DFT results

Crystal; Functional; Remark; Activation barrier from the adsorbed reactant [eV]
SiN(CH3)2(a) → N(CH3)2(a) + Si(a) on the Mo(111) facet; RPBE//rev-vdW-DF2; -; 0.28
the reaction OH* → H* + O* on Ru(10-15); optB88-vdW//rev-vdW-DF2; the same calculation in rev-vdW-DF2 missed its lab check; 0.94